Calculated properties

The reaction HfCp(NMe2)3 → C11H22HfN3* + H* (by C-H scission; HfCp(NMe2)3 = (cyclopentadienyl)tris(dimethylamido)hafnium) at a full inhibitor layer of CF3COOH (bound by CF3COOH → C2O2F3* + ½ H2; 6.3 per nm²), less one molecule per cell, on clean (0001) facet of Ru (1.57 nm² supercell) was studied in optB88-vdW//r2SCAN+rVV10 (remark: not checked against measurements; a product has no bond to the surface, and might desorb), where its reaction energy from the separated reactants to the adsorbed products equals -1.32 eV.
Within optB88-vdW//rev-vdW-DF2, the conversion of adsorbed CH2C(C)O and adsorbed oxygen into adsorbed CHC(C)O and adsorbed OH on Mo(321) (remark: not checked against measurements) is found to have an energy of reaction with all species adsorbed separately of 0.39 eV.